Al4Ga2O9 (space group C2/m); r2SCAN with independent particles and HSE06's gap; Abbe number: 65.1; spread of the onset of absorption between polarisations: 0.75 eV; electronic permittivity by independent particles: 3.02; limiting solar efficiency of a film 500 nm thick: 0.0 %; absorption coefficient at 589 nm: 0.00 per μm
zinc azide (Zn(N3)2) (space group C2); r2SCAN with independent particles and HSE06's gap; Abbe number: 24.9; spread of the onset of absorption between polarisations: 0.07 eV; electronic permittivity by independent particles: 3.44; limiting solar efficiency of a film 500 nm thick: 0.0 %; absorption coefficient at 589 nm: 0.00 per μm
alpha-Bi2O5Se; r2SCAN with independent particles and HSE06's gap; Abbe number: 24.1; spread of the onset of absorption between polarisations: 0.31 eV; electronic permittivity by independent particles: 4.47; limiting solar efficiency of a film 500 nm thick: 0.0 %; absorption coefficient at 589 nm: 0.00 per μm
MoYO3 (space group Pnma); r2SCAN+U with independent particles and r2SCAN+U's gap; Abbe number: 20.5; spread of the onset of absorption between polarisations: 0.09 eV; electronic permittivity by independent particles: 4.97; absorption coefficient at 589 nm: 0.00 per μm; limiting solar efficiency of a film 50 nm thick: 0.6 %
Na5AsS4Br2 (space group Amm2); r2SCAN with independent particles and HSE06's gap; Abbe number: 20.8; spread of the onset of absorption between polarisations: 0.26 eV; electronic permittivity by independent particles: 3.48; limiting solar efficiency of a film 500 nm thick: 0.6 %; absorption coefficient at 589 nm: 0.00 per μm
ordered Mg0.5Zn0.5S (space group P-4m2); r2SCAN with independent particles and HSE06's gap; Abbe number: 21.8; spread of the onset of absorption between polarisations: 0.00 eV; electronic permittivity by independent particles: 4.50; limiting solar efficiency of a film 500 nm thick: 0.2 %; absorption coefficient at 589 nm: 0.00 per μm
InSbBr6 (space group C2); r2SCAN+rVV10 with independent particles and HSE06's gap; Abbe number: 11.6; spread of the onset of absorption between polarisations: 0.00 eV; electronic permittivity by independent particles: 4.87; limiting solar efficiency of a film 500 nm thick: 1.4 %; absorption coefficient at 589 nm: 0.00 per μm
alpha-gadolinium molybdate; r2SCAN+U with independent particles and r2SCAN+U's gap; Abbe number: 16.3; spread of the onset of absorption between polarisations: 0.03 eV; electronic permittivity by independent particles: 4.93; absorption coefficient at 589 nm: 0.00 per μm; limiting solar efficiency of a film 50 nm thick: 0.1 %
SnTi3Y4O14 (space group R-3m); r2SCAN with independent particles and HSE06's gap; Abbe number: 28.5; spread of the onset of absorption between polarisations: 0.16 eV; electronic permittivity by independent particles: 4.42; limiting solar efficiency of a film 500 nm thick: 0.0 %; absorption coefficient at 589 nm: 0.00 per μm
YAl7N8 (space group Cm); r2SCAN with independent particles and HSE06's gap; Abbe number: 35.5; spread of the onset of absorption between polarisations: 0.29 eV; electronic permittivity by independent particles: 4.35; limiting solar efficiency of a film 500 nm thick: 0.0 %; absorption coefficient at 589 nm: 0.00 per μm
TlAc3O6 (space group Cmc21); r2SCAN with independent particles and HSE06's gap; Abbe number: 16.8; spread of the onset of absorption between polarisations: 0.25 eV; electronic permittivity by independent particles: 4.18; limiting solar efficiency of a film 500 nm thick: 3.0 %; absorption coefficient at 589 nm: 0.00 per μm
GeNb2O6 (space group C2/c); r2SCAN with independent particles and G0W0's gap; Abbe number: 15.1; spread of the onset of absorption between polarisations: 0.20 eV; electronic permittivity by independent particles: 5.38; limiting solar efficiency of a film 500 nm thick: 2.2 %; absorption coefficient at 589 nm: 0.00 per μm
dolomite-type SrSnB2O6; r2SCAN with independent particles and HSE06's gap; Abbe number: 62.0; spread of the onset of absorption between polarisations: 0.54 eV; electronic permittivity by independent particles: 2.89; limiting solar efficiency of a film 500 nm thick: 0.0 %; absorption coefficient at 589 nm: 0.00 per μm
Ti2PbO6 (space group Pbcn); r2SCAN with independent particles and HSE06's gap; Abbe number: 15.9; spread of the onset of absorption between polarisations: 0.11 eV; electronic permittivity by independent particles: 5.70; limiting solar efficiency of a film 500 nm thick: 0.9 %; absorption coefficient at 589 nm: 0.00 per μm
Mg3Sr2H10 (space group C2/m); r2SCAN with independent particles and HSE06's gap; Abbe number: 20.3; spread of the onset of absorption between polarisations: 0.11 eV; electronic permittivity by independent particles: 3.76; limiting solar efficiency of a film 500 nm thick: 0.0 %; absorption coefficient at 589 nm: 0.00 per μm
beta-Ga2O3 (space group C2/m); r2SCAN with independent particles and HSE06's gap; Abbe number: 42.6; spread of the onset of absorption between polarisations: 0.66 eV; electronic permittivity by independent particles: 3.47; limiting solar efficiency of a film 500 nm thick: 0.0 %; absorption coefficient at 589 nm: 0.00 per μm; vs experimental value: electronic permittivity = 3.57 (β)